Computed values

PBEsol on HSE06 geometries predicts that Ag on Al's site in alpha-Al2O3 in R-3c (charge 0, spin 1, about C3 symmetry, nucleus: Al with 6 O at 1.82 to 1.99 Å, 3.25 Å from the atom with the most spin, mean of 3 alike) (remark: the sign means little, as η is near 1) has a quadrupole coupling eQVzz/h of ²⁷Al of -2.97 MHz.

DD-PBE0 on HSE06 geometries predicts that a N vacancy adjacent to Ga replacing Al (VN–GaAl) in AlN (charge 0, spin 1/2, about C1 symmetry, nucleus: Al with 3 N at 1.89 to 1.91 Å, 2.96 Å from the atom with the most spin) has a quadrupole coupling eQVzz/h of ²⁷Al of 10.2 MHz and a net spin on the atom (in its Voronoi cell) of 0.084 electrons.